Compound  Symmetry  System  Method  Result
ordered IrIn0.2Al0.8  P4/mmm  -  r²SCAN+SOC  mean density of states in a window of roughly ±0.4 eV centred on EF 0.209 states/eV per atom
Sc3ZnAl3Ge2  P31m  -  r²SCAN+SOC  mean density of states in a window of roughly ±0.4 eV centred on EF 0.429 states/eV per atom
Cr8B3C  P422  -  DFT-PBEsol  mean density of states in a window of roughly ±0.4 eV centred on EF 0.837 states/eV per atom; energy of mixing ΔE_mix (reference states: Cr2B and Cr2C, both in space group I4/mcm) -3.596 meV/atom
Zr3CoAl3Sn2  P31m  -  r²SCAN+rVV10  mean density of states in a window of roughly ±0.4 eV centred on EF 0.411 states/eV per atom; spin polarization around the Fermi energy -3.28 %; largest atomic spin magnetic moment 1.081 μ_B
V2B3  Cmcm  -  TM  mean density of states in a window of roughly ±0.4 eV centred on EF 0.394 states/eV per atom
TiTaIr2Co4  Pmm2  neutral Ta on the Ir site (Ta_Ir) (next to 6 Co, 2 Ir, 2 Ta and 2 Ti), 32-atom cell  DFT-HSE06  mean density of states in a window of roughly ±0.4 eV centred on EF 0.322 states/eV per atom
HfZr2NbN4  R-3m  C atom occupying a N lattice site (C_N) (next to 3 Hf and 3 Zr), 25% C  DFT-HSE06  mean density of states in a window of roughly ±0.4 eV centred on EF 0.240 states/eV per atom
SrSiS3  Pm-3m  -  MS2  mean density of states in a window of roughly ±0.4 eV centred on EF 0.370 states/eV per atom